Within r²SCAN+rVV10, AlCdAgTe3 (#8) is found to have a shear modulus of 15 GPa and a Young's modulus of 40 GPa.